Simulation summary

| Formula | Symmetry | System | Method | Work function [eV] |
|---|---|---|---|---|
| trivanadium heptoxide | #15 | (11$\bar{1}$) surface plane | r2SCAN | 6.21 |
| Y2Co3Ru | R-3m | (10-17) surface | r2SCAN | 3.26 |
| YFeCuGe$_{2}$ | #11 | (101) surface plane | PBEsol | 3.45 |
| MgHgGe | #62 | (111) surface plane | r²SCAN+rVV10 | 3.95 |
| YCoAl$_{4}$ | #63 | (112) surface plane, spin-unpolarized | r2SCAN | 4.19 |
| La$_{6}$CoIn$_{2}$ | #139 | (110) surface plane, spin-unpolarized | r2SCAN | 2.81 |
| LiMn$_{2}$Zn | #216 | (110) surface plane | r2SCAN | 4.03 |
| YFe$_{2}$Ge$_{2}$ | #139 | (001) surface plane | r2SCAN | 3.01 |